Calculated properties

We ran r2SCAN+rVV10 on an inhibitor layer of p-toluidine (bound by toluidine + OH* → C7H8N* + H2O) on amorphous SiO$_{2}$ with 4.1 OH per 100 Å² of surface (1.45 nm² cell) (remark: this method missed its lab check on layers' densities and losses; one patch of a glass that a learned potential made; the slab has a lower form; this layer may not form) and found that its reaction energy per additional molecule on increasing the coverage from 0 to 0.7 nm⁻² is 0.06 eV, its reaction energy per additional molecule on increasing the coverage from 0.7 to 1.4 nm⁻² is 0.12 eV, its reaction energy per additional molecule on increasing the coverage from 1.4 to 2.1 nm⁻² is 0.13 eV and its reaction energy per additional molecule on increasing the coverage from 2.1 to 2.8 nm⁻² is 0.25 eV. We ran HSE06-D3(BJ)//r2SCAN+rVV10 on an inhibitor layer of butanethiol (bound by BuSH + OH* → C4H9S* + H2O) on amorphous WO$_{3}$ with an OH density of 4.1 nm⁻², as a model of native W oxide (1.46 nm² cell) (remark: r2SCAN+rVV10 missed its lab check on layers' densities and losses; one patch of a glass that a learned potential made; this layer may not form) and found that its reaction energy per additional molecule on increasing the coverage from 0 to 0.7 nm⁻² is -0.34 eV, its reaction energy per additional molecule on increasing the coverage from 0.7 to 1.4 nm⁻² is -0.20 eV, its reaction energy per additional molecule on increasing the coverage from 1.4 to 2 nm⁻² is 0.16 eV, its reaction energy per additional molecule on increasing the coverage from 2 to 2.7 nm⁻² is 0.14 eV and its reaction energy per additional molecule on increasing the coverage from 2.7 to 3.4 nm⁻² is 0.27 eV. We ran BEEF-vdW on rev-vdW-DF2 geometries on an ordered monolayer of the carboxylic acid C11H5F17O2 (R-COOH → RCOO* + ½ H2, R = 1H,1H,2H,2H-perfluorodecyl) on bare W(110) substrate (remark: not checked against measurements; a small difference, which magnifies errors) and found that its differential reaction energy per molecule from 2.36 to 2.83 molecules/nm² (negative = favorable) is -2.9 eV. We ran optB88-vdW//r2SCAN+rVV10 on an inhibitor layer of hexafluoroacetylacetone (enol) (bound by Hhfac → C5HO2F6* + ½ H2) on clean ruthenium (0001) surface (1.57 nm² cell) (remark: r2SCAN+rVV10 missed its lab check on layers' densities and losses) and found that its reaction energy per additional molecule on increasing the coverage from 0 to 0.6 nm⁻² is -2.07 eV, its reaction energy per additional molecule on increasing the coverage from 0.6 to 1.3 nm⁻² is -2.17 eV, its reaction energy per additional molecule on increasing the coverage from 1.3 to 1.9 nm⁻² is -1.94 eV, its reaction energy per additional molecule on increasing the coverage from 1.9 to 2.5 nm⁻² is -1.12 eV and its reaction energy per additional molecule on increasing the coverage from 2.5 to 3.2 nm⁻² is 0.69 eV. When an ordered monolayer of the carboxylic acid C12H24O2 (R-COOH → RCOO* + ½ H2, R = undecyl) on bare Cu(100) substrate is calculated with r2SCAN+rVV10 on rev-vdW-DF2 geometries (remark: not checked against measurements; a small difference, which magnifies errors), the differential reaction energy per molecule from 3.94 to 4.51 molecules/nm² (negative = favorable) is -1.7 eV and the differential reaction energy per molecule from 4.51 to 5.26 molecules/nm² (negative = favorable) is -2.3 eV. We ran optB88-vdW on rev-vdW-DF2 geometries on an ordered monolayer of the thiol C6H5F9S (R-SH → RS* + H*, R = 1H,1H,2H,2H-perfluorohexyl, H* on a surface anion) on clean ($\bar{1}$11) surface of monoclinic HfO$_{2}$ (remark: not checked against measurements; a small difference, which magnifies errors; at one density or more, protons moved, so the layer isn't quite the equation's product) and found that its differential reaction energy per molecule from 2.29 to 3.44 molecules/nm² (negative = favorable) is -1.5 eV. We ran rev-vdW-DF2 on an ordered monolayer of the aminosilane C22H49NSi (O-H* + R-SiMe2(NMe2) → O-SiMe2R* + HNMe2, R = octadecyl) on hydroxyl-terminated α-Al$_{2}$O$_{3}$(0001) (bridging OH, 15.3 nm⁻²) (remark: not checked against measurements; a small difference, which magnifies errors) and found that its differential reaction energy per molecule from 2.04 to 2.56 molecules/nm² (negative = favorable) is -1.9 eV and its differential reaction energy per molecule from 2.56 to 3.41 molecules/nm² (negative = favorable) is 1.9 eV. When an inhibitor layer of butylsilane (bound by SiH3(nBu) → SiC4H11* + ½ H2) on pristine TiN(100) (1.78 nm² cell) is calculated with RPBE//r2SCAN+rVV10 (remark: r2SCAN+rVV10 missed its lab check on layers' densities and losses; its electronic state is in doubt), the reaction energy per additional molecule on increasing the coverage from 2.2 to 3.4 nm⁻² is 0.72 eV, the reaction energy per additional molecule on increasing the coverage from 3.4 to 3.9 nm⁻² is 0.92 eV, the reaction energy per additional molecule on increasing the coverage from 3.9 to 4.5 nm⁻² is 1.15 eV and the reaction energy per additional molecule on increasing the coverage from 4.5 to 5 nm⁻² is 1.59 eV. When an inhibitor layer of N,N-dimethylaniline (bound by PhNMe2 → C8H10N* + ½ H2) on clean molybdenum (110) surface (1.54 nm² cell) is calculated with optB88-vdW//r2SCAN+rVV10 (remark: r2SCAN+rVV10 missed its lab check on layers' densities and losses), the reaction energy per additional molecule on increasing the coverage from 0 to 0.7 nm⁻² is -2.99 eV, the reaction energy per additional molecule on increasing the coverage from 0.7 to 1.3 nm⁻² is -2.65 eV and the reaction energy per additional molecule on increasing the coverage from 1.3 to 2 nm⁻² is -2.08 eV. We ran r2SCAN+rVV10 on rev-vdW-DF2 geometries on an ordered monolayer of the phosphonic acid C11H23O3P (R-PO(OH)2 → RPO3H* + ½ H2, R = undec-10-enyl) on bare Co(0001) substrate (remark: not checked against measurements; a small difference, which magnifies errors) and found that its differential reaction energy per molecule from 3.17 to 3.81 molecules/nm² (negative = favorable) is -3.2 eV and its differential reaction energy per molecule from 3.81 to 4.76 molecules/nm² (negative = favorable) is -2.5 eV.